Calculated properties

Compound  Space group  Case  Functional  Remark  Quadrupole coupling eQVzz/h of ²⁷Al [MHz]  Net spin on the atom (in its Voronoi cell) [electrons]
wurtzite AlN  -  Hf replacing Al neighboring an Al vacancy (Hf_{Al}–V_{Al}), charge +1, spin 3/2, about Cs symmetry, nucleus: Al with 4 N at 1.87 to 1.88 Å, 1.87 Å from the atom with the most spin, mean of 2 alike  DD-PBE0 on HSE06 geometries  the ground state is unsure  -2.45  0.000
α-Al2O3  R-3c  Y on Al's site next to Y on Al's site, charge +2, spin 1, about C1 symmetry, nucleus: Al with 6 O at 1.83 to 1.98 Å, 1.87 Å from the atom with the most spin  r2SCAN on HSE06 geometries  -  -2.12  -0.006